Simulation summary

thermally driven ALD of Ru on Ru(0001) with ruthenium 2,4-pentanedionate, Ru(C5H7O2)3, followed by CH3CH(CH3)OH, doses: 10 Pa for 2 s then 100 Pa for 10 s, with 5 s purges, acac: acetylacetonate; a mean-field microkinetic model on optB88-vdW//rev-vdW-DF2 (worse than guessing on published processes) (remark: this model missed its lab check; the model has no sink for the precursor's carbon, so any that stays limits growth; no growth of Ru, with solid C favoured; that may be false, as this functional puts deposition too far uphill); net Ru growth per cycle (100 °C) 0.00 atoms/nm²; net Ru growth per cycle (200 °C) 0.00 atoms/nm²; net Ru growth per cycle (300 °C) 0.00 atoms/nm²; net Ru growth per cycle (400 °C) 0.00 atoms/nm²